| Crystal | Space group | System | Functional | Surface energy [J/m2] |
|---|---|---|---|---|
| Ac2PtN3 | Immm | (112) surface, another cut | r²SCAN+rVV10 | 1.45 |